* low-density non-crystalline InGaZnO4 (mass density 5.24 g/cm³), O atom (bonded to 1 In, 1 Ga and 1 Zn; 3.28 Å from the defect) at an O vacancy holding one H (charge -1; as H on metal; the missing O was bonded to 1 In, 1 Ga and 1 Zn; nearest metals Zn at 1.5 Å, Ga at 1.9 Å, In at 2.2 Å, Zn at 2.7 Å and In at 3.1 Å): LAK on r2SCAN geometries (remark: such values missed their lab check; a learned potential made the glass; metals trap two of the electrons, and in HSE06 such forms are almost never as stable as charge +1) ¹⁷O NMR quadrupolar coupling parameter C_Q 4.57 MHz
* amorphous In-Ga-Zn oxide (In:Ga:Zn = 1:2:1), O atom (neighbours Ga at 1.89 Å (which has 4 O), Ga at 1.92 Å (3 O), Ga at 1.98 Å (5 O); 2.08 Å from the defect) at an O vacancy holding one H (charge -1; as H on metal; the missing O was bonded to 3 Ga; nearest metals Ga at 1.4 Å, Zn at 2.0 Å, Ga at 2.3 Å, Zn at 3.0 Å and Ga at 3.2 Å): HSE06 on r2SCAN geometries (remark: such values missed their lab check; a learned potential made the glass; metals trap two of the electrons, and in HSE06 such forms are almost never as stable as charge +1) ¹⁷O NMR quadrupolar coupling parameter C_Q 5.54 MHz, quadrupolar asymmetry 0.50
* Mn–Fe pair (neutral atoms, isolated), lowest state found, referenced to the free atoms: scalar-relativistic ωB97M-V (remark: not checked against measurements) V(r = 0.5 Å) 1090.1 eV, V(r = 0.6 Å) 549.5 eV, V(r = 0.7 Å) 295.4 eV, V(r = 0.8 Å) 167.8 eV, V(r = 0.9 Å) 97.23 eV, V(r = 1 Å) 56.22 eV
* a-SiO2 with a surface OH coverage of 4.1 per nm², reaction Mo(CO)6 → Mo(CO)5* + CO at a full inhibitor layer of butanoic acid (bound by nPrCOOH + OH* → C4H7O2* + H2O; 3.4 per nm²), less one molecule per cell,, 1.45 nm² supercell: r2SCAN+rVV10 (remark: one patch of a glass that a learned potential made; the slab has a lower form) length of the reacting Mo–O bond in the transition-state structure 2.70 angstrom, length of the reacting Mo–C bond in the transition-state structure 2.76 angstrom
* reaction Sc(N(CH3)2)3* → Sc(CH3NCH2)(N(CH3)2)2* + H* on Al/Sc-terminated Al3Sc(111): rev-vdW-DF2 (remark: this method missed its lab check) intrinsic activation energy of the surface step, from the adsorbed reactant 0.75 eV, ETS − E(gas-phase reactant) -2.01 eV
* wurtzite CoO(0001) with 5.7 bridging OH per nm² (a model of cobalt's native oxide), reaction Ru(tmm)(CO)3 → C7H5O3Ru* + H* (by C-H scission, and then H2O leaves to the gas; Ru(tmm)(CO)3 = tricarbonyl(trimethylenemethane)ruthenium) at a full inhibitor layer of acetylacetone (enol) (bound by Hacac + OH* → C5H7O2* + H2O; 2.8 per nm²), less one molecule per cell,, 1.40 nm² cell, gas at 10 Pa: transition-state theory on r2SCAN+rVV10 (remark: not checked against measurements; an unconfirmed saddle; other bonds change too; with estimated vibrations) Arrhenius activation energy for reaction from the adsorbed state (250 °C) 0.67 eV, log10 A (s⁻¹), reaction from the adsorbed state, 250 °C 12.6, log10 of the first-order rate constant for reaction of the adsorbed species, in s⁻¹, at 250 °C 6.2, log10(k_rev/s⁻¹) at 250 °C 11.4, log10 of the reaction probability at 250 °C -8.3
* gas-phase protolysis Pt(MeCp)(CH3)3 + N2H4 → Pt(NH2NH)(MeCp)(CH3)2 + CH4: ωB97X-D3(BJ) R_Pt–C (reacting bond in reactant 1) 2.05 angstrom, first-reactant Mayer bond order for the Pt–C bond that undergoes reaction 0.95, first reactant's Hirshfeld charge on platinum 0.49 e, H–N bond length (reacting bond, second reactant) 1.02 angstrom, Mayer's bond order for the reacting hydrogen-nitrogen bond in the second-listed reactant 0.99
* amorphous indium gallium zinc oxide with an atomic ratio of In:Ga:Zn = 1:1:4, O atom (bonded to 1 In, 1 Ga and 1 Zn; 2.72 Å from the defect) at an O vacancy holding one H (charge -1; as H on metal; the missing O was bonded to 1 Ga and 2 Zn; nearest metals Ga at 1.9 Å, Zn at 2.0 Å, Zn at 2.5 Å, Zn at 3.5 Å and Zn at 3.6 Å): HSE06 on r2SCAN geometries (remark: such values missed their lab check; a learned potential made the glass; metals trap two of the electrons, and in HSE06 such forms are almost never as stable as charge +1; includes a lasting rearrangement of the glass) ¹⁷O NMR quadrupolar coupling parameter C_Q 5.48 MHz